{"formula": "uncovered (110) face of molybdenum", "case": "surface Mo atom (bonded to 10 Mo, and to F and Si of the adsorbate; level with the adsorbate-free surface's top heavy atom) beside intact adsorbed SiF2, coverage 0.89 × 10¹⁴ cm⁻²", "xc": "RPBE ΔSCF on r2SCAN+rVV10 geometries", "remark": "its lab check passed, but had no case like this", "Mo 3d5/2 core-level binding energy (CLBE, Fermi-level reference, aligned to one measured peak) [eV]": 227.78, "Mo 3d5/2 binding energy shift relative to the substrate peak [eV]": -0.11}
{"formula": "Al on Ga's site with added H near the interface of amorphous Al2O3 on β-Ga2O3(-201)", "case": "2.3 Å inside β-phase Ga2O3 from interface #1", "xc": "DFT (r2SCAN)", "remark": "one site in one model; its depth differs with its charge; not checked against measurements", "binding energy (positive if bound) relative to interstitial H 4.3 Å into the β-Ga2O3 (Fermi level at the VBM of β-Ga2O3) [eV]": 0.05, "binding energy (positive if bound) relative to interstitial H 4.3 Å into the β-Ga2O3 (Fermi level at mid-gap of β-Ga2O3) [eV]": 0.05, "binding energy (positive if bound) relative to interstitial H 4.3 Å into the β-Ga2O3 (Fermi level at the CBM of β-Ga2O3) [eV]": 0.05}
{"formula": "silicon carbide (SiC)", "sg": "F-43m", "case": "uniaxial deformation normal to the (110) planes, Poisson effect suppressed", "xc": "DFT (PBEsol)", "true tensile stress at 18% strain [GPa]": 51.9, "true tensile stress at 21% strain [GPa]": 54.4, "true tensile stress at 24% strain [GPa]": 55.6, "true tensile stress at 27% strain [GPa]": 55.7, "true tensile stress at 30% strain [GPa]": 55.0, "true tensile stress at 33% strain [GPa]": 53.8}
{"formula": "m-zirconium dioxide", "case": "Rh on the Zr site, charge +2, spin 3/2, about C1 symmetry, nucleus: O with 3 Zr at 2.06 to 2.14 Å, 5.25 Å from the atom with the most spin", "xc": "PBEsol on HSE06 geometries", "remark": "a lower, rearranged state exists; the sign means little, as η is near 1", "¹⁷O quadrupolar coupling constant CQ [MHz]": -0.52}
{"formula": "diamond cubic silicon", "sg": "Fd-3m", "case": "Au–In defect pair (Au_Si–In_Si), charge 0, spin 1, about C3v symmetry, nucleus: Si with 4 Si at 2.34 to 2.36 Å, 3.93 Å from the atom with the most spin, mean of 6 alike", "xc": "DD-PBE0 on HSE06 geometries", "remark": "the ground state is unsure; the isotropic part lacks core polarization", "Si-29 contact hyperfine constant [MHz]": -2.76, "anisotropic HF interaction constant b for ²⁹Si (defined by A∥ = a + 2b) [MHz]": -1.81}
{"formula": "bare zinc-blende ZnS(110)", "case": "etch step *SH + *SH → *S + H2S(g) (H2S forming from SH and a neighbouring SH; once the site has reacted with 2 HCl), simulation cell with a 1.22 nm² cross-section parallel to the surface", "xc": "ωB97M-V//r2SCAN+rVV10", "remark": "not checked against measurements; a higher saddle may lie on the way; a spin crossing wasn't calculated; the initial surface may have a lower form; the path doesn't form the gaseous product; the saddle covers only a later part of the step", "activation energy Ea [eV]": 1.73}
{"formula": "one boron atom on suspended defect-free monolayer 1H-MoS2", "case": "atom at the site where it lands", "xc": "RPBE-D3(0) on r2SCAN+rVV10 geometries", "remark": "bonds of the sheet break open", "total spin magnetic moment [μB]": 1}
{"formula": "clean Cu(100) single-crystal surface", "case": "ordered monolayer of the thiol C6H5F9S (R-SH → RS* + ½ H2, R = 1H,1H,2H,2H-perfluorohexyl), areal density 3.16 nm⁻², 1-molecule supercell", "xc": "rev-vdW-DF2", "remark": "this kind of calculation missed its lab check; without the metal adatoms that real thiolates bind; such tilts were far too large", "tilt angle of the tails relative to the surface normal [deg]": 49}
{"formula": "α-cristobalite SiO2(101) surface with 4.9 single silanol groups per nm²", "case": "Cl atom (bonded to Sn; accepting an H bond from O; one of 2 alike) of intact adsorbed SnCl2, coverage 0.61 × 10¹⁴ cm⁻²", "xc": "HSE06 ΔSCF on r2SCAN+rVV10 geometries", "remark": "not checked against measurements", "chemical shift ΔEb of the chlorine 2p3/2 binding energy relative to chlorine bonded to tin in SnCl2 vapour [eV]": -0.78}
{"formula": "amorphous oxide with a metal composition of In:Ga:Zn = 1:3:6", "case": "O atom (bonded to 2 Ga and 1 Zn; 2.73 Å from the defect) at an O vacancy (charge 0; the missing O was bonded to 2 Ga and 1 Zn; nearest metals Ga at 1.5 Å, Ga at 1.6 Å, Zn at 2.4 Å, Ga at 3.3 Å and Zn at 3.5 Å)", "xc": "DFT (r2SCAN)", "remark": "such values missed their lab check; a learned potential made the glass", "¹⁷O quadrupolar coupling constant C_Q [MHz]": 4.73, "asymmetry parameter η of the electric field gradient tensor": 0.02}
{"formula": "niobium disilicide (NbSi2)", "sg": "P6_222", "case": "Cd diffusing by the vacancy mechanism, substitutional on the Si site, paired with V_Si", "xc": "PBEsol on r2SCAN geometries", "remark": "not checked against measurements", "vacancy–solute binding energy, positive for attraction [eV]": 0.21}
{"formula": "α-gallium(III) nitride", "case": "Al–Ge defect pair (Al_Ga–Ge_Ga), charge +1, atom: Al with 4 N at 1.88 to 1.94 Å, part of the defect", "xc": "PBEsol ΔSCF on r2SCAN geometries", "remark": "such values missed their lab check, which had only other elements", "Al 2p core-level binding energy shift relative to substitutional Al on the Ga site in charge state 0 [eV]": 0.49}
{"formula": "Si2H6* + Cl* → SiH3SiH2* + HCl* on Ir(111) (7.8 Cl/nm² precoverage)", "case": "1.03 nm² of surface per periodic cell", "xc": "harmonic transition-state theory on rev-vdW-DF2", "remark": "this method missed its lab check on clean surfaces' barriers; a bond is so stretched that an adsorbate may be little more than its pieces; the layer rearranges into a higher form than its reference, and a lower one may exist; the search may have missed a lower arrangement of the layer; no saddle was found on the path; may be too fast, as any rise to the separated fragments isn't counted", "log₁₀(k_−1/s⁻¹), reverse step, per site with θ = 1 for each reacting adsorbate, T = 300 °C": 1.8}
{"formula": "single layer of NbOI2-structured NbOClBr with Cl and Br alternating on the bridging sites and the metal atoms paired across Cl", "case": "in a form with the metals paired across the other halogen, from a polar start, on its own relaxed lattice", "xc": "DFT-LDA", "remark": "not checked against measurements", "total energy minus that of the polar form [meV per 8-atom cell]": 38.36}
{"formula": "cassiterite (stannic oxide)", "case": "Ir on the Sn site, ground-state structure at each charge state q", "xc": "hybrid DFT (HSE06)", "remark": "the supercell may bias an open shell's anisotropy; not checked against measurements", "minimum principal component of the elastic dipole tensor, charge state +2, Fermi level at the valence band maximum (positive for expansion) [eV]": -9.1, "middle of the three eigenvalues of the elastic dipole P, charge state q = +2, Fermi level pinned at the VBM, P > 0 for expansion [eV]": -5.3, "most positive principal value of the elastic dipole tensor for charge state +2, Fermi level pinned at the VBM (positive for an expansive defect) [eV]": -2.6}
{"formula": "amorphous phase of Al3O3N", "case": "reaction Al-N + H2 → Al-H + H-N of one molecule with one Al-N bond, at one 1.92 Å bond picked for a low transition state, with the attacked Al bonded to 1 O and 3 N, and the leaving N to 4 Al at angles of 101°, 106° and 133° to the bond, at the transition state", "xc": "r2SCAN+rVV10", "remark": "a learned potential made the glass; other bonds change too", "net Bader charge of the aluminum atom under attack [e]": 2.45, "Bader charge of the leaving nitrogen [e]": -2.22, "q_Bader(attacking H of the molecule) [e]": -0.36, "Bader charge on the transferred H atom [e]": 0.17}
{"formula": "hafnon (hafnium orthosilicate)", "case": "Ni on the Hf site, charge 0, spin 1, about C1 symmetry, nucleus: O with 1 Si at 1.63 Å, 1 Hf at 2.06 Å and 1 Ni at 2.14 Å, 2.14 Å from the atom with the most spin", "xc": "PBEsol on HSE06 geometries", "¹⁷O A_iso [MHz]": -18.3, "anisotropic part b of the ¹⁷O hyperfine interaction (A∥ = a_iso + 2b) [MHz]": -5.36, "Voronoi spin population of the atom [electrons]": 0.056}
{"formula": "cubic indium(III) oxide", "case": "Al–N defect pair (Al_In–N_O), charge +2, spin 1/2, on the In site with 6 O at a mean 2.19 Å, about C1 symmetry, nucleus: In with 6 O at 2.10 to 2.28 Å, 3.18 Å from the atom with the most spin", "xc": "hybrid DFT (HSE06)", "remark": "the isotropic part lacks core polarization", "¹¹⁵In hyperfine A-tensor eigenvalue with the smallest absolute value [MHz]": 40.5, "indium-115 hyperfine tensor eigenvalue with the second-largest absolute value [MHz]": 40.7, "¹¹⁵In hyperfine A-tensor eigenvalue with the largest absolute value [MHz]": 54.1}
{"formula": "c-boron nitride", "case": "B-on-N antisite defect, charge -1, spin 1/2, about C3v symmetry, nucleus: B with 3 N at 1.55 Å and 1 B at 1.73 Å, 1.73 Å from the atom with the most spin", "xc": "PBEsol on HSE06 geometries", "isotropic ¹¹B hyperfine coupling constant [MHz]": 144, "¹¹B anisotropic hyperfine constant b (A∥ = a + 2b) [MHz]": 26.1, "¹¹B nuclear quadrupole coupling eQV_zz/h [MHz]": -0.13, "Voronoi spin population of the atom [electrons]": 0.279}
{"formula": "cleavage of the Si–Si bond in the Si cluster model Si(OH)3-Si(SiH3)3 by aqueous OH⁻", "case": "associative pathway, 3 additional explicit waters, etchant concentration 1 mol/L", "xc": "r2SCAN-D4/SMD//B3LYP-D4", "remark": "this method missed its lab check; the change with temperature is unreliable", "per-bond log10 TST rate (rate in s⁻¹) for 1 M etchant at T = 80 °C": 4.2}
{"formula": "amorphous In-Ga oxide (In:Ga = 1:5)", "case": "Ga atom (bonded to 4 O; 3.39 Å from the defect) at an O vacancy (charge 0; the missing O was bonded to 2 In and 2 Ga; nearest metals Ga at 1.0 Å, Ga at 2.2 Å, In at 2.2 Å, In at 2.8 Å and Ga at 3.2 Å)", "xc": "LAK on r2SCAN geometries", "remark": "such values missed their lab check; a learned potential made the glass", "⁷¹Ga NMR quadrupolar coupling parameter C_Q [MHz]": -8.5}
{"formula": "conversion of H2O + Si(OH)3(Si(GeH3)3) to Si(OH)4 + SiH(GeH3)3 in water", "case": "solutes in molecular (undissociated) form, 1 M in pure water, implicit solvation only", "xc": "PBE0-D3(BJ)/SMD//B3LYP-D4", "remark": "checked against only a few measurements", "Gibbs free energy of reaction at 25 °C [kJ/mol]": -94.9}
{"formula": "gaseous GeCl2(C2H4)", "case": "name: dichloro(ethylene)germanium", "xc": "binary-encounter-Bethe (BEB) theory on G0W0 levels//ωB97X-D3(BJ)", "remark": "not checked against measurements", "rate coefficient for ionization by electron impact (Maxwell–Boltzmann distribution, k_BT_e = 2 eV) [m³/s]": 4.5e-16, "rate coefficient for ionization by electron impact (Maxwell–Boltzmann distribution, k_BT_e = 3 eV) [m³/s]": 3.8e-15, "rate coefficient for ionization by electron impact (Maxwell–Boltzmann distribution, k_BT_e = 5 eV) [m³/s]": 2.5e-14, "rate coefficient for ionization by electron impact (Maxwell–Boltzmann distribution, k_BT_e = 10 eV) [m³/s]": 1.2e-13}
{"formula": "H at an interstitial site in amorphous In-Sn-Zn oxide (In:Sn:Zn = 4:1:1 at. ratio)", "case": "averaged over sites, Fermi level at EC, chemical potential from ½H2", "xc": "DD-PBE0", "remark": "a learned potential made the glass; not checked against measurements", "formation energy in charge state +1 [eV]": -0.88, "E_f (q = -1, hydride only at q = -1) [eV]": 1.27}